DFT results

When the first transition state in the aqueous cleavage of the Si-Si bond of Si(OH)3-Si(SiH3)3 (a cluster model of silicon) by F⁻ (3 further explicit waters, etchant at 1 mol/L, associative path; at this point: Si-F forms) is calculated with ωB97M-V/SMD//B3LYP-D4, the WBI(Si–Si_leaving) is 0.83, the q_IAO(central Si) is 1.59 e, the partial charge on the leaving silicon from intrinsic atomic orbital analysis is -0.26 e and the Wiberg bond index of the forming Si–F bond is 0.22.

When Mo on Sb's site in BiSbTe3 [P2/m] (an ordered alloy, with the pure elements as reservoirs) is calculated with r2SCAN+rVV10 with HSE06 band edges (remark: an unsure finite-size correction; not checked against measurements), the defect formation energy at mid-gap is 0.51 eV and the stable charge state q at midgap EF is 0.00 e.

We ran DFT-r2SCAN on an O atom (bonded to 3 In and 1 Zn; 3.91 Å from the defect) at an O vacancy holding one H (charge +1; as H on metal; the missing O was bonded to 1 In, 1 Ga and 2 Zn; nearest metals Ga at 1.9 Å, Zn at 2.3 Å, In at 2.5 Å, Zn at 2.6 Å and Ga at 3.2 Å) in amorphous In-Ga-Zn oxide (In:Ga:Zn = 3:2:1) (remark: such values missed their lab check; a learned potential made the glass; includes a lasting rearrangement of the glass) and found that its ¹⁷O QCC (C_Q) is -3.54 MHz and its η (EFG) is 0.46.

When P_{Te}–P_{Te} in CdTe (cadmium(II) telluride) (charge +2, C1 symmetry, local vibrational mode: the 5th highest of 7 found about its light atoms) is calculated with DFT-r2SCAN, the modal KE fraction on the other defect P is 0.80, the kinetic energy fraction of the mode localized on a Te neighbor at 2.59 Å from the defect P is 0.11, the fractional contribution of one of the defect's two phosphorus atoms to the kinetic energy of the mode is 0.05, the kinetic energy fraction of the mode localized on a Cd neighbor at 2.55 Å from the defect P is 0.02 and the angular deviation from ⟨100⟩ of the motion of the other atom of the defect's phosphorus pair is 27 °.

We ran ωB97X-D3(BJ) on the gas-phase conversion of SiH3N(CH3)2 to CH3N(CH3)SiH2PH2 via protonolysis by PH3 with release of H2 and found that its ΔSr(T = 298 K, P = 1 bar) is -35.6 J/(mol K) and its ZPE contribution to the enthalpy of reaction is -9.7 kJ/mol.

When wurtzite GaN with 8.33% Ca and 8.33% Zr on the cation sublattice ((0001) film at +2% biaxial strain, one quasi-random Ga40Ca4Zr4N48 cell, lowest unconstrained path found for polarization reversal in 48 formula units) is calculated with r2SCAN+rVV10 (remark: not checked against measurements), the ferroelectric switching barrier is 81.9 meV per formula unit.

We ran RPBE//rev-vdW-DF2 on the reaction Rh(CH2CHCHCH2)(Cp)* → Rh(CH2CHCHCH2)* + (Cp)* on Rh(111) precovered with 12.7 H per nm² (1.57 nm² cell) and found that its apparent activation barrier, referenced to the gas-phase reactant is 0.44 eV and its TS energy shift, covered minus clean surface, gas-referenced is 1.04 eV.

We ran transition-state theory on rev-vdW-DF2//r2SCAN+rVV10 on the reaction O-ZnCl* + H2O → O-Zn(OH)* + HCl (co-reactant's ligand exchange; following O-H* + ZnCl2 → O-ZnCl* + HCl; the grafted Zn is bonded to one O and one OH of the surface) on SiO2(101) (α-cristobalite, 4.9 single silanols/nm²) (1.63 nm² cell) (remark: r2SCAN+rVV10 missed its lab check on barriers; the products lie above the transition state) and found that its log10 of the gas-surface reaction rate per available site (s⁻¹) at a reactant partial pressure of 1 Torr and 200 °C is -1.2, its log10 of the gas-surface reaction rate per available site (s⁻¹) at a reactant partial pressure of 1 Torr and 300 °C is -0.7, its log10 of the gas-surface reaction rate per available site (s⁻¹) at a reactant partial pressure of 1 Torr and 400 °C is -0.3, its lg(k/s⁻¹) for passage over the barrier from the adsorbed state at 100 °C is -2.9, its lg(k/s⁻¹) for passage over the barrier from the adsorbed state at 200 °C is 0.3 and its lg(k/s⁻¹) for passage over the barrier from the adsorbed state at 300 °C is 2.3.